Calculated properties

[HSE06 on r2SCAN+rVV10 geometries] the 180° domain wall on (31-40) in wurtzite AlN, an IDB* with a kink every 3½ cells, whose step moves those kinks, at +5% biaxial strain across the polar axis (remark: not checked against measurements): wall energy = 211 mJ/m², barrier for the whole wall to move one step = 80.9 mJ/m²
[r2SCAN-D4//ωB97X-D3(BJ)] gas-phase dissociative ionization e⁻ + TaCl3(OMe) → TaCl2(OMe)⁺ + Cl + 2 e⁻ (remark: not checked against measurements): thermochemical threshold energy at 0 K = 11.18 eV